Calculated properties

amorphous La50Si50 oxynitride with 16% N by hybrid DFT (HSE06) (remark: a learned potential made the glass) -> calculated energy gap including band tails 4.68 eV